Within r²SCAN, amorphous W51B40Co9 (remark: a learned potential made the glass) is found to have a density of 14.87 g/cm³, a mean coordination of 11.2, a mean bond length of 2.527 Å and a formation energy of 0.0174 eV/atom.
Within r²SCAN+rVV10, amorphous Hf54Ti22Ta13Zr11 oxide (remark: a learned potential made the glass) is found to have a density of 7.813 g/cm³, a Young's modulus of 138 GPa, a mean coordination of the cations of 6.28, a mean bond length of 2.064 Å and a formation energy of -3.53 eV/atom.
Within r²SCAN+rVV10, amorphous 36.8La₂O₃–52.9HfO₂–10.3Bi₂O₃ (mol%) (remark: a learned potential made the glass) is found to have a density of 7.573 g/cm³, a Young's modulus of 88.1 GPa, a mean coordination of the cations of 6.29, a mean bond length of 2.323 Å and a formation energy of -3.44 eV/atom.
Within r²SCAN+rVV10, amorphous 80TiO₂–20ZrO₂ (mol%) (remark: a learned potential made the glass) is found to have a density of 4.290 g/cm³, a Young's modulus of 127 GPa, a mean coordination of the cations of 5.94, a mean bond length of 1.992 Å and a formation energy of -3.37 eV/atom.